First-principles data

| Formula | Symmetry | Case | Functional | Result |
|---|---|---|---|---|
| Pb2MgSSe2 | Immm | +2% biaxial strain in the (010) plane | PBEsol | longest Se–neighbour distance in the first coordination sphere 3.206 Å; strain perpendicular to the (010) plane -0.516 % |
| CaMnSSe | #8 | uniaxial [100] strain of -0.8% | PBEsol | longest Se–neighbour distance in the first coordination sphere 2.893 Å; average transverse strain 0.248 % |